With PBEsol, we obtain for the band of the Si-O stretch of O bonded to Mg and Si (the lower in wavenumber of 2 such; one mode per cell) at the reacting site before the step Mg-O-H* + HfCl4 → Mg-O-HfCl3* + HCl (earlier: MgCp2 binds at O-H and loses Cp as CpH, then H2O replaces the grafted group's Cp with OH, releasing CpH) on α-cristobalite SiO2(101) with 4.9 single silanols per nm² (1.6 nm² cell) (remark: such values missed their lab check in r2SCAN+rVV10; other bonds also changed, which the equation doesn't show) a harmonic normal-mode frequency of 1029 1/cm. Calculations on the band of the twist of NH2 bonded to Hf and Si (mixed with the rock of NH2 bonded to Si; the higher in wavenumber of 2 such; one mode per cell) at the reacting site after the step N-H* + N-Hf(NH2)3* → (N)2Hf(NH2)2* + NH3 (earlier: HfCl4 binds at N-H and loses Cl as HCl, then NH3 replaces the grafted group's Cl with NH2, releasing HCl (three times)) on β-Si₃N₄(0001) surface terminated with 6.0 NH₂ and 6.0 NH per nm² (1.5 nm² surface cell) with PBEsol (remark: such values missed their lab check in r2SCAN+rVV10; the product may have lower forms) yield a harmonic normal-mode frequency of 957 1/cm. Calculations on the C-H pair (C_O–Hᵢ) in polar orthorhombic hafnium(IV) oxide (Pca2₁) (charge +1, at a 3-fold site of O, C1 symmetry, local vibrational mode: the 2nd highest of 4, a bend or wag of H across its bond to C) with RPBE at r2SCAN's lattice yield a mode frequency (harmonic) of 1202 1/cm. Calculations on the band of the C-C stretch of CH bonded to two C and two Ru (mixed with the bend of CH bonded to two C and Ru; the higher in wavenumber of 2 such; one mode per cell) at the reacting site after the step RuCp2 → C10H9Ru* + H* (RuCp2 dissociates at a C-H bond of a ring) on bare Ru(0001) (1.0 nm² cell) with rev-vdW-DF2 (remark: such values missed their lab check in r2SCAN+rVV10; the product may have lower forms) yield a harmonic normal-mode frequency of 974 1/cm.